{"compound": "RbAgHfSe3", "space_group": "Cmcm", "method": "r²SCAN+rVV10", "heat of formation [eV/atom]": -1.20}
{"compound": "AsPO5", "space_group": "P2_12_12_1", "method": "r²SCAN+rVV10", "heat of formation [eV/atom]": -1.80}
{"compound": "Cu2ZnGeTe3S", "space_group": "Cm", "method": "r²SCANh", "heat of formation [eV/atom]": -0.33}
{"compound": "tantalum tungsten selenide (Ta5WSe2)", "space_group": "P4mm", "system": "no spin", "method": "r²SCAN+rVV10", "heat of formation [eV/atom]": -0.39}
{"compound": "NaMn3(CO3)4", "space_group": "P-1", "method": "r²SCAN+U", "heat of formation [eV/atom]": -1.83}
{"compound": "barium cadmium oxide (BaCd2O3)", "space_group": "Imm2", "method": "r²SCANh", "heat of formation [eV/atom]": -1.76}
{"compound": "BaCdSbH", "space_group": "P4/nmm", "method": "r²SCAN+rVV10", "heat of formation [eV/atom]": -0.73}
{"compound": "cubic cesium silver bismuth chloride", "method": "DFT-r2SCAN", "heat of formation [eV/atom]": -1.59}
{"compound": "intermetallic Pt3Cd2", "space_group": "R32", "method": "DFT-r2SCAN", "heat of formation [eV/atom]": 0.02}
{"compound": "yttrium aluminum carbide (YAlC)", "space_group": "Cmcm", "method": "optB86b-vdW", "heat of formation [eV/atom]": -0.31}
{"compound": "yttrium rhodium phosphide (YRh6P4)", "space_group": "P-6", "method": "DFT-r2SCAN", "heat of formation [eV/atom]": -0.98}
{"compound": "cadmium zinc sulfide (CdZnS2)", "space_group": "P-4m2", "method": "r²SCAN+rVV10", "heat of formation [eV/atom]": -0.86}
{"compound": "Y2W2O7", "space_group": "R3m", "method": "DFT-r2SCAN", "heat of formation [eV/atom]": -2.83}
{"compound": "bilayer manganite Sr2NdMn2O7", "method": "DFT-r2SCAN", "heat of formation [eV/atom]": -2.87}
{"compound": "intermetallic MgAu2", "space_group": "Pnma", "method": "r²SCAN+rVV10", "heat of formation [eV/atom]": -0.45}
{"compound": "HoAlO3", "space_group": "Pnma", "method": "r²SCANh", "heat of formation [eV/atom]": -3.71}
{"compound": "intermetallic SrPd2Zn2", "space_group": "I4/mmm", "method": "DFT-r2SCAN", "heat of formation [eV/atom]": -0.59}
{"compound": "strontium selenogallate (SrGa2Se4)", "space_group": "Cccm", "method": "r²SCAN+rVV10", "heat of formation [eV/atom]": -1.23}
{"compound": "Si4Se3S", "space_group": "Pmn2_1", "method": "r²SCAN+rVV10", "heat of formation [eV/atom]": 0.10}
{"compound": "intermetallic HgCd2", "space_group": "I4/mmm", "method": "DFT-r2SCAN", "heat of formation [eV/atom]": 0.00}
{"compound": "platinum germanide (Pt2Ge)", "space_group": "I4/mmm", "method": "DFT-r2SCAN", "heat of formation [eV/atom]": -0.43}
{"compound": "AlGeO3", "space_group": "P-31m", "method": "DFT-r2SCAN", "heat of formation [eV/atom]": -2.46}
{"compound": "magnesium manganese fluoride (Mg2MnF6)", "space_group": "P4_2/mnm", "method": "r²SCAN+U+rVV10", "heat of formation [eV/atom]": -3.54}
{"compound": "Y4ZnGa3", "space_group": "Imm2", "method": "DFT-r2SCAN", "heat of formation [eV/atom]": -0.66}